Simulation summary

compound  space group  system  measured  functional  remark  ΔEf [eV/atom]
YPdAlO4  I4mm  -  -  RPBE  doubtful: it includes the strain energy of another functional's geometry  -1.9
AgInSe2  R-3m  -  AgInSe2 (I-42d): formation enthalpy -241.8 kJ/mol  PBE  doubtful: it includes the strain energy of another functional's geometry  -0.3
bismuth triselenide  -  sheet  -  PBE+D4  -  -0.3
TaNb2VO10  Pm  -  -  r²SCAN  -  -2.9
WMo3S4Te4  P3m1  -  -  PBE  doubtful: it includes the strain energy of another functional's geometry  -0.5
SnSiC2  P3m1  -  -  PBE  doubtful: it includes the strain energy of another functional's geometry  0.4
Ca2Au3Sb3O8  R32  -  -  r²SCAN  doubtful: it includes the strain energy of another functional's geometry  -1.1
Pb2Zr2N3F3  Pmmm  -  -  r²SCAN  doubtful: it includes the strain energy of another functional's geometry  -1.7
RbKRhF6  F-43m  -  -  PBEsol  -  -2.2
CdV2P2O10  Fdd2  -  -  PBE+U  -  -2.5
Au4Ge3Si3  P-6m2  -  -  SevenNet-l3i5 (machine-learned potential)  -  0.2
Ge3P4  P31c  -  -  MACE-MPA-0 (machine-learned potential)  -  0.1